{"formula": "HfVMo2N4", "sg": "P3m1, No. 156", "case": "(0001)-plane biaxial strain: +1%", "xc": "r²SCAN", "remark": "doubtful: the average over energy may be far from the value at the Fermi level itself, and can even change the other way", "density of states within about 0.2 eV of the Fermi level [states/eV per atom]": 0.458}
{"formula": "L12 Fe3Pt", "case": "uniaxial ε_[110] = +4.5%, ε⊥ = 0", "xc": "v2-sregTM", "net magnetic moment [μB/atom]": 2.2, "experiment": "unstrained Fe3Pt (Cu3Au (L1_2) type, ordered, Pm-3m): saturation moment per atom = 2.2 μB (extrapolated to 0 K, magnetization)"}
{"formula": "W2CoNi4Cu", "sg": "P4/mmm, No. 123", "xc": "SevenNet-0 (machine-learned potential)", "elastic constant C44 [GPa]": 88.58, "Poisson's ratio (Hill average)": 0.368, "longitudinal speed of sound in a polycrystal [km/s]": 5.434, "transverse speed of sound in a polycrystal [km/s]": 2.480, "elastic Debye temperature [K]": 362.1}
{"formula": "CrTi2HfC2N2", "sg": "Cm, No. 8", "case": "Cm atomic arrangement with 29% mixed pairs", "xc": "r²SCAN", "lattice constant a [Å]": 10.10, "lattice constant b [Å]": 3.093, "lattice constant c [Å]": 10.68, "density [g/cm³]": 7.647, "mean distance to the nearest neighbour [Å]": 2.110, "β of the conventional cell [°]": 100.0}
{"formula": "Ba2GaO3Br", "sg": "P4/nmm, No. 129", "xc": "MS1", "volume [Å³/atom]": 20}
{"formula": "ordered Ga0.5Al0.5P0.5As0.5", "sg": "Pmm2, No. 25", "case": "(001)-plane biaxial strain: -2%", "xc": "GFN1-xTB (tight binding)", "volume [Å³/atom]": 22}
{"formula": "Ag2FeCuSb2O8", "sg": "P-4, No. 81", "xc": "OFR2", "density of states within about 0.4 eV of the Fermi level [states/eV per atom]": 0.216, "spin polarisation near the Fermi level [%]": -39.97, "largest spin moment on one atom [μB]": 3.566}
{"formula": "Ir2CoPdSi2", "sg": "P3m1, No. 156", "xc": "optB88-vdW", "net magnetic moment [μB/atom]": 0.1}
{"formula": "MnFePt4Ga2", "sg": "P4/mmm", "xc": "LDA", "computed band gap [eV]": 0.0}
{"formula": "VAlO3", "sg": "P63/mmc", "xc": "MACE-MPA-0 (machine-learned potential)", "shear modulus (Hill average) [GPa]": 80.37, "Young's modulus (Hill average) [GPa]": 210.3, "elastic constant C11 [GPa]": 280.6, "elastic constant C12 [GPa]": 164.8, "elastic constant C13 [GPa]": 121.2, "elastic constant C33 [GPa]": 276.8}
{"formula": "Rh5Ge", "sg": "C2/m, No. 12", "case": "(001)-plane biaxial strain: +1.5%", "xc": "r²SCAN", "density of states within about 0.2 eV of the Fermi level [states/eV per atom]": 1.155, "energy relative to the unstrained cell [meV/atom]": 8.723, "mean in-plane stress, positive in tension [GPa]": 6.495}
{"formula": "C2H6Mg", "sg": "P21/c, No. 14", "xc": "evGW0@r2SCAN", "computed smallest direct gap [eV]": 4.880}
{"formula": "YBO2Se", "sg": "Cmc21, No. 36", "case": "ε_[010] = +2.4%, uniaxial", "xc": "AM05", "remark": "doubtful", "hole mass (harmonic mean over directions) [m_e]": 0.687}
{"formula": "Sr5Bi2OSe", "sg": "P4/mmm, No. 123", "xc": "MACE-MPA-0 (machine-learned potential)", "volume [Å³/atom]": 32}
{"formula": "ScRuZn5", "sg": "P4/mmm, No. 123", "xc": "PBEsol+SOC", "density of states within about 0.2 eV of the Fermi level [states/eV per atom]": 0.603}
{"formula": "YPt2Sn", "sg": "P63/mmc, No. 194", "case": "ε_[1-100] = +1.5%, uniaxial", "xc": "r²SCAN", "volume [Å³/atom]": 20}